Simulation summary

Crystal & Space group & Method & E$_{f}$ [eV atom⁻¹] \\
\hline
CsPt & Cmcm & DFT-PBE & -0.07 \\
PbNbS2 & P63/mmc & DFT (r2SCAN) & -1.05 \\